{"compound": "As₅ISr₈", "space_group": "I4̄", "method": "r²SCAN+rVV10", "density-of-states mass of the electrons [mₑ]": 4.28, "density-of-states mass of the holes [mₑ]": 1.38, "electrons' least distance to the next band, among the states near their edge [eV]": 0.01, "electron mass in the lightest direction [mₑ]": 1.04, "electron mass in the heaviest direction [mₑ]": 1.57, "distance from the electrons' edge to the other spin's [eV]": 0.00}
{"compound": "rock-salt CaO", "space_group": "Fm-3m", "experimental value": "CaO (phase not stated): electron mass = 0.5 m_e (700 K, Hall mobility)", "method": "r²SCAN+rVV10", "density-of-states mass of the electrons [mₑ]": 1.32, "density-of-states mass of the holes [mₑ]": 3.41, "electrons' least distance to the next band, among the states near their edge [eV]": 4.54, "electron mass in the lightest direction [mₑ]": 0.57, "electron mass in the heaviest direction [mₑ]": 0.57, "distance from the electrons' edge to the other spin's [eV]": 0.00}
{"compound": "gallium tin oxide Ga₄SnO₈", "space_group": "C2/m", "method": "r²SCAN+rVV10", "density-of-states mass of the electrons [mₑ]": 0.28, "density-of-states mass of the holes [mₑ]": 7.11, "electrons' least distance to the next band, among the states near their edge [eV]": 2.86, "electron mass in the lightest direction [mₑ]": 0.27, "electron mass in the heaviest direction [mₑ]": 0.31, "distance from the electrons' edge to the other spin's [eV]": 0.00}
{"compound": "cesium samarium oxide CsSmO₂", "space_group": "P6₃/mmc", "method": "r2SCAN", "density-of-states mass of the electrons [mₑ]": 1.19, "density-of-states mass of the holes [mₑ]": 2.95, "electrons' least distance to the next band, among the states near their edge [eV]": 0.42, "electron mass in the lightest direction [mₑ]": 0.44, "electron mass in the heaviest direction [mₑ]": 0.69, "distance from the electrons' edge to the other spin's [eV]": 0.00}